DFT results

Calculations on an O atom (bonded to 1 In, 1 Ga and 1 Zn at 1.83 to 2.02 Å) in amorphous InGaZnO4 of low density (5.24 g/cm³) (defect-free, quenched sample 2) with r2SCAN with semicore states (remark: such values missed their lab check; a learned potential made the glass) yield a C_Q(¹⁷O) of 4.86 MHz.